DFT results

| compound | space group | case | theory | electron mobility at 300 K (mean over directions) [cm²/(V s)] | electron mobility at 300 K (in the strained plane, on average) [cm²/(V s)] | electron mobility at 300 K (normal to the strained plane) [cm²/(V s)] |
|---|---|---|---|---|---|---|
| GeC | R-3m | +2.4% biaxial strain in the (0001) plane | PBEsol on HSE06 bands+SOC | 299.8 | 262.3 | 374.8 |